formula & space group & case & theory & remark & result \\
\hline
NiAs-type aluminium arsenide & - & - & r2SCAN meta-GGA & - & density of states within about 0.4 eV of the Fermi energy 0.183 states/eV per atom \\
Mg2CdZnO4 & I-42m & (100) surface, 7.1 Å film & vdW-DF2 & - & valence band maximum below the vacuum level 6.54 eV \\
V$_{2}$WSi$_{6}$ & C222, no. 21 & neutral Va$_{W}$, 36 atoms per supercell, pure elements as reference & DFT-LDA & doubtful: it includes the strain energy of another functional's geometry & E$_{f}$ 2.98 eV \\
Ti$_{3}$NbFe$_{2}$(1 1 0) slab & P4/mmm, no. 123 & 8.3-Å-thick slab & HSE06 hybrid DFT & doubtful: it includes the strain energy of another functional's geometry & surface formation energy 2.70 J/m² \\